Calculated properties

According to DFT-r2SCAN, an O atom (of a hydroxyl; neighbours Ga at 1.94 Å (which has 5 O), Zn at 2.25 Å (5 O), In at 2.39 Å (5 O); H at 0.969 Å; 0.97 Å from the defect) at an O vacancy holding two H (charge +2; as one H on metal and a hydroxyl; the missing O was bonded to 3 In and 1 Zn; nearest metals In at 2.0 Å, In at 2.3 Å, In at 2.4 Å, Zn at 2.4 Å and Zn at 3.0 Å) in amorphous form of InGaZnO4 (remark: not checked against measurements; a learned potential made the glass; without the cell's charged background, about 0.2 eV higher per unit of positive charge; with the core hole its sign may differ) has an O 1s XPS binding energy shift (initial-state approximation) referenced to the mean of all O sites in the defect-free film of 1.26 eV and an O 1s binding energy shift in the initial-state approximation, relative to the same atom without the defect of 1.65 eV.
At the rev-vdW-DF2//r2SCAN+rVV10 level, the reaction Si* + iPrOH(g) → Si(OiPr)* + H* (on O) at a top Si atom (originally bonded to 4 O) on amorphous SiO2 with 1.4 free OH per nm² (A = 1.45 nm² per surface cell) (remark: not checked against measurements; one patch of a glass that a learned potential made; the site is in a strained three-membered ring; the surface is metastable, as it has a lower form) shows a reaction energy of ligand uptake of -1.76 eV.